Q: What does HSE06 hybrid DFT give for S migration by the interstitial mechanism in rutile GeO2 (P42/mnm) (path: the lowest for long-range travel along one line, charge +2) (remark: not checked against measurements)?
A: The migration energy is 2.39 eV.

Q: What does ωB97M-V/SMD//B3LYP-D4 with no outer waters give for [WO₃(C₉H₆NO)(OH)]²⁻ in aqueous solution (distorted octahedral, singlet, ligand bound by 1 phenolic O and 1 ring N; ligand, in any protonation state: 8-hydroxyquinolinate)?
A: The Wiberg bond index between W and the ligand's phenolic O is 0.35, the Wiberg bond index (WBI) for W–N(ligand ring) is 0.23, the lowest Wiberg bond index (WBI) among the tungsten–oxo bonds is 1.35, the maximum W–O(oxo) Wiberg bond index (WBI) is 1.41 and the W–OH Wiberg bond index is 0.49.

Q: What does r2SCAN+rVV10 give for the band of the O-H stretch of OH bonded to two Zr (one mode per cell) at the reacting site before the step O-H* + SiMe3(NMe2) → O-SiMe3* + HNMe2 on ZrO₂(001) (monoclinic, hydroxylated, 7.5 bridging OH/nm²) (supercell cross-section 1.1 nm²)?
A: The average length of the bonds undergoing the stretching vibration is 0.961 Å and the longitudinal interatomic force constant (Cartesian IFC) of the bond is 49.5 eV/Å².

Q: What does ωB97M-V//r2SCAN+rVV10 with a CCSD(T) cluster correction give for the etch step (*N)2(*NH)SiF + HF(g) + HF(g) → (*N)2SiF2···*NH2 + HF(g) (HF adding across the Si-N back bond (to *NH), with a second HF as the proton's relay) on β-Si3N4(0001) with 6.0 NH2 and 6.0 NH per nm² (1.50 nm² cell) (remark: r2SCAN+rVV10 missed its lab check on barriers; a higher saddle may lie on the way)?
A: The ΔE‡ relative to the adsorbed state is 1.16 eV, the transition-state energy relative to the separated reactants is -0.20 eV, the energy barrier of the back reaction from the adsorbed products is 0.17 eV and the max_(i<j) (Ej − Ei) along the reaction path, including desorption is 1.64 eV.

Task: estimate the r2SCAN on r2SCAN+rVV10 geometries result for one triplet O2 molecule in non-crystalline Ta₂O₅ (energetically preferred site in one glass model, centered 2.25 Å from the nearest atom of the unperturbed network, closest approach O–O at 2.41 Å) (remark: not checked against measurements; a learned potential made the glass; the search can miss sites where the gas takes an electron or reacts).
Answer: E_sol (vs. free gas, < 0 if bound) 0.72 eV

Task: estimate the G0W0@ωB97X-D3(BJ)//ωB97X-D3(BJ) result for gaseous ReI3 (name: rhenium triiodide) (remark: not checked against measurements).
Answer: BE of occupied level 7 (levels counted from the highest, degeneracies grouped) 10.2 eV, BE of occupied level 8 (levels counted from the highest, degeneracies grouped) 10.5 eV, BE of occupied level 9 (levels counted from the highest, degeneracies grouped) 10.5 eV, BE of occupied level 10 (levels counted from the highest, degeneracies grouped) 10.7 eV, BE of occupied level 11 (levels counted from the highest, degeneracies grouped) 10.7 eV and BE of occupied level 12 (levels counted from the highest, degeneracies grouped) 11.0 eV

Task: estimate the HSE06 hybrid DFT result for the Nb-Ba pair (Nb(Hf)–Ba(Hf)) in monoclinic hafnium oxide (most favourable atomic arrangement for each defect charge) (remark: the pair may not be bound; the supercell may bias an open shell's anisotropy; not checked against measurements).
Answer: defect level E(-2/-3) − Ev, hydrostatic strain with ΔV/V₀ = -1.5% 5.135 eV, ε(-2/-3) − E_VBM at +2% biaxial (001) strain 4.902 eV, (-2/-3) charge transition level above the VBM at -1% strain under uniaxial stress along [100] 5.114 eV and (-2/-3) charge transition level above the VBM at +1% strain under uniaxial stress along [100] 5.008 eV

Task: estimate the r2SCAN ΔSCF on r2SCAN+rVV10 geometries result for a P atom (bonded to 3 Cl, and to Ir of the surface) of intact adsorbed PCl3 on Ir(111), with a quarter layer of O in fcc hollows (2×2) (coverage 0.98 per nm²) (remark: not checked against measurements; at best metastable, as a reacted form is lower).
Answer: XPS chemical shift of P 2p3/2 vs. P bonded to 3 Cl in PCl₃(g) (adsorbate-free surface work function added) -1.77 eV, P 2p3/2 binding-energy shift excluding final-state relaxation, with the pre-adsorption surface work function added (reference: P bonded to 3 Cl in gas-phase PCl₃) 1.34 eV and final-state (FS) term of the P 2p3/2 CLS (ref. P bound to 3 Cl in PCl₃ gas, adsorbate-free surface WF added) -3.11 eV

Task: estimate the r2SCAN+rVV10 result for a single Ir adatom supported on a WS₂ monolayer sheet (remark: this method missed its lab check on barriers).
Answer: minimum activation energy for surface diffusion by hopping 1.061 eV

Q: What does ωB97M-V/SMD//B3LYP-D4 with no outer waters give for the aqueous conversion of [TaOF2(OH)2(H2O)]⁻ (distorted octahedral, singlet) to [TaF2(OH)4]⁻ (octahedral, singlet) (balanced by liquid water) (remark: not checked against measurements)?
A: The ΔG° at 25 °C is 0.2 kJ mol⁻¹.

Task: estimate the DD-r2SCAN result for an Al-site vacancy in rhombohedral lanthanum aluminate (spin-polarized, total moment 2 μB at charge state +1 and 1 μB at charge state 0, not the lowest-energy structure but a metastable one at charge state 0) (remark: the same atoms are lower as another defect).
Answer: configuration coordinate displacement ΔQ for the +1/0 transition 3.83 amu^½ Å and max. atomic displacement, +1/0 0.31 Å

Q: What does r2SCAN on HSE06 geometries give for the vacancy-Hf pair (V(Al)–Hf(Al)) in corundum (alumina) (charge +2, spin 2, about C1 symmetry, nucleus: O with 3 Al at 1.90 to 2.05 Å, 2.84 Å from the atom with the most spin) (remark: the ground state is unsure)?
A: The electric quadrupole interaction constant eQV_zz/h of O-17 is -11.1 MHz and the local spin population from Voronoi analysis is 0.725 electrons.

Q: What does HISS + one-dimensional multiphonon theory with HSE06 coupling give for C on Si's site next to a vacancy of Si in 4H-SiC (P63mc) (on the hexagonal site of Si and the hexagonal site of Si, net spin 1 μB at charge +1 and 0 μB at charge 0) (remark: the same atoms are lower as another defect; may be a broken-symmetry spin state; the spin is unsure; the carrier changes its orbital on the way; from an extrapolated curve; other routes probably dominate; such values missed their lab check badly, and real capture can be far faster)?
A: The direct MPE electron capture cross section at 300 K (initial charge +1) is 2.5e-17 cm².

Q: What does r2SCAN with half a core hole give for an O atom (of a hydroxyl; neighbours Zn at 2.08 Å (which has 4 O), Zn at 2.08 Å (5 O), In at 2.18 Å (5 O); H at 0.988 Å; 0.99 Å from the defect) at interstitial H (charge +1; as a hydroxyl; nearest metals Zn at 2.5 Å, Zn at 2.6 Å, Ga at 2.7 Å, In at 2.7 Å and In at 2.9 Å) in amorphous In-Ga-Zn-O (In:Ga:Zn = 2:2:1) (broadening = 1 eV, energy calibrated to expt. ZnO peak) (remark: such values missed their lab check; a learned potential made the glass)?
A: The photon energy at which the O K-edge absorption cross section first reaches 0.25 Mb is 533.25 eV, the O K-edge absorption centroid position in the 528–548 eV window is 540.09 eV, the position of the 1st of 3 absorption peaks at the O K edge is 536.9 eV, the O K-edge absorption peak energy (2nd of 3 peaks) is 539.4 eV and the photon energy at the 3rd of 3 O K-edge absorption maxima is 541.5 eV.

Q: What does BEEF-vdW on rescaled rev-vdW-DF2 geometries give for a layer of atomic F on the N-terminated ε-TaN(10-11) surface (F coverage of 9.5 atoms/nm²) (remark: the same calculation in rev-vdW-DF2 missed its lab check on pure metals)?
A: The integral adsorption energy per F atom relative to gaseous HF − ½ H₂, negative if exothermic is -1.80 eV.

Task: estimate the r2SCAN+rVV10//rev-vdW-DF2 result for the surface reaction MoO₂I₂_ads → MoO₂I_ads + I_ads on Mo(321) with 10.8 × 10¹⁴ cm⁻² of preadsorbed O (cell cross-section 1.11 nm^2) (remark: the same calculation in rev-vdW-DF2 missed its lab check on clean surfaces' barriers; the layer rearranges into a higher form than its reference, and a lower one may exist).
Answer: transition-state energy relative to the gas-phase reactant -3.58 eV and TS energy shift, covered minus clean surface, gas-referenced 4.06 eV